First-principles data

Q: What does r²SCAN give for wurtzite magnesium telluride (P63mc, hexagonal) (remark: without LO-TO splitting)?
A: The highest phonon wavenumber at q = 0 (without LO–TO splitting) is 263 cm⁻¹.

Q: What does GGA-PBEsol give for In6Hf10N (P-31m, trigonal)?
A: The E_form is -0.4 eV/atom.

Task: estimate the rVV10 result for Zr2NbTaSe6Te2 (P3m1, trigonal).
Answer: near-Fermi-level density of states (DOS, window half-width ≈ 0.4 eV) 0.438 states/eV per atom

Task: estimate the GGA-PBEsol result for Al3FeRu4 (P4/mmm, tetragonal) (uniaxial strain ε = -0.75% along [001]).
Answer: near-Fermi-level density of states (DOS, window half-width ≈ 0.4 eV) 0.655 states/eV per atom, maximum site-projected spin moment 2.441 μ_B, E_strain 0.661 meV/atom and uniaxial stress (tension positive) -1.936 GPa